First-principles data

According to LDA, NiCuZnAl (space group No. 99) (on the lattice of PdCuZnAl) has a density of states N(E) averaged over approximately E<sub>F</sub> ± 0.2 eV of 0.358 states/eV per atom and a mean Fermi speed of 8.026 10⁵ m/s.
At the r2SCAN level, Pd<sub>2</sub>AgGa<sub>2</sub> (space group No. 164) shows a density of states N(E) averaged over approximately E<sub>F</sub> ± 0.2 eV of 0.335 states/eV per atom.
According to BEEF-vdW, Pd<sub>2</sub>MgCu<sub>3</sub> (space group No. 123) (on the lattice of Pd2AgCu3) has a density of states N(E) averaged over approximately E<sub>F</sub> ± 0.2 eV of 0.345 states/eV per atom.
According to r²SCAN+rVV10, Hg2Pb2AsP2Sb (space group C2) has a density of states N(E) averaged over approximately E<sub>F</sub> ± 0.2 eV of 0.088 states/eV per atom.
At the WC level, Au<sub>4</sub>Sc (space group No. 87) shows a density of states N(E) averaged over approximately E<sub>F</sub> ± 0.2 eV of 0.278 states/eV per atom.
At the r²SCAN+rVV10 level, 1T-zirconium(IV) telluride (space group No. 164) (+1.5% uniaxial strain along [1-100]) shows a density of states N(E) averaged over approximately E<sub>F</sub> ± 0.2 eV of 0.210 states/eV per atom and a mean Fermi speed of 3.777 10⁵ m/s.
At the r2SCAN level, CSi7 (space group Amm2) shows a density of states N(E) averaged over approximately E<sub>F</sub> ± 0.2 eV of 0.054 states/eV per atom, an arithmetic mean of the Voigt and Reuss shear moduli of 75.87 GPa, a Young's modulus (Voigt–Reuss–Hill average) of 183.9 GPa, a Poisson's ratio (Voigt–Reuss–Hill average) of 0.212, an empirically estimated Vickers hardness of 11.46 GPa and a longitudinal acoustic velocity (polycrystalline average) of 9.136 km s⁻¹.
At the r2SCAN level, Zr<sub>4</sub>In<sub>2</sub>BC (space group No. 164) shows a density of states N(E) averaged over approximately E<sub>F</sub> ± 0.2 eV of 0.421 states/eV per atom.
At the optB88-vdW level, AlZrIn6 (space group P4/mmm) shows a density of states N(E) averaged over approximately E<sub>F</sub> ± 0.2 eV of 0.389 states/eV per atom.
At the r2SCAN level, Sr<sub>2</sub>CuGe (space group No. 38) shows a density of states N(E) averaged over approximately E<sub>F</sub> ± 0.2 eV of 0.563 states/eV per atom, a mean Fermi speed of 3.552 10⁵ m/s, a ħω_p (directional average) of 2.895 eV and a mean ρ<sub>0</sub> × λ over crystal directions of 24.36 10⁻¹⁶ Ω m².
According to HSE06, AgPt2Zn (space group I-4m2) (on the lattice of RhPt2Zn) has a density of states N(E) averaged over approximately E<sub>F</sub> ± 0.2 eV of 0.354 states/eV per atom and a mean Fermi speed of 7.296 10⁵ m/s.
According to HSE06, C54 TiGe2 (space group Fddd) has a density of states N(E) averaged over approximately E<sub>F</sub> ± 0.2 eV of 0.272 states/eV per atom.
At the LDA level, AgPd (space group No. 141) shows a density of states N(E) averaged over approximately E<sub>F</sub> ± 0.2 eV of 0.380 states/eV per atom.
At the HSE06 level, La<sub>3</sub>SbAs<sub>2</sub> (space group No. 71) shows a density of states N(E) averaged over approximately E<sub>F</sub> ± 0.2 eV of 0.051 states/eV per atom, an arithmetic mean of the Voigt and Reuss shear moduli of 40.37 GPa, a Young's modulus (Voigt–Reuss–Hill average) of 100.2 GPa, a Poisson's ratio (Voigt–Reuss–Hill average) of 0.240, a longitudinal acoustic velocity (polycrystalline average) of 4.404 km s⁻¹ and an isotropic aggregate V<sub>S</sub> of 2.575 km s⁻¹.
According to HSE06, La<sub>4</sub>O (space group No. 221) (-0.8% biaxial strain in the (110) plane) has a density of states N(E) averaged over approximately E<sub>F</sub> ± 0.2 eV of 0.974 states/eV per atom, a strain energy per atom of 1.005 meV per atom and an average of the two in-plane principal stresses (tension taken as positive) of -0.716 GPa.
At the SCAN level, Ta<sub>2</sub>Ru<sub>2</sub>CN<sub>3</sub> (space group No. 25) shows a density of states N(E) averaged over approximately E<sub>F</sub> ± 0.2 eV of 0.453 states/eV per atom.